Zr3MgN (Pmmm), neutral vacant Zr site (site 2 of 2), simulation box of 30 atoms
functional: HSEsol
density of states within about 0.4 eV of the Fermi level: 0.487 states/eV per atom

InNi8Sc3 (P3m1)
functional: HSEsol
density of states within about 0.4 eV of the Fermi level: 0.453 states/eV per atom